Calculated properties

N_O in Sr2TiOsO6 (Fm-3m) (1 in 18) was studied in HSE06 hybrid DFT (remark: doubtful: the cell isn't fully relaxed), where its energy of substitution equals 2.59 eV.
Within DFT-LDA, Sb_As in CoAsS (P213) (1 in 8) (remark: doubtful: it includes the strain energy of another functional's geometry) is found to have an energy of substitution of 0.79 eV.